First-principles data

Within PET-OMAD-S (machine-learned potential), Bi₂ZrCa (R-3m) is found to have an enthalpy of formation of -0.60 eV per atom.